First-principles data

formula & case & theory & remark & O 1s BE (vs. E_vac of the adsorbate-free surface, one-point calibration to experiment) [eV] & O 1s binding energy shift relative to the substrate peak [eV] \\
\hline
α-cristobalite SiO2(101) with 4.9 single silanols per nm² & surface O atom (bonded to Si, and to Hf of the adsorbate; 0.4 Å below the adsorbate-free surface's top heavy atom) beside the adsorbed product of the step O-Hf(C5H5)(NMe2)2* + N2H4 → O-Hf(C5H5)(NMe2)(NHNH2)* + HNMe2 (earlier: HfCp(NMe2)3 binds at O-H and loses NMe2 as HNMe2), coverage 0.61 per nm² & HSE06 ΔSCF on r2SCAN+rVV10 geometries & its lab check passed, but had no case like this; the product may have lower forms & 536.46 & -1.49 \\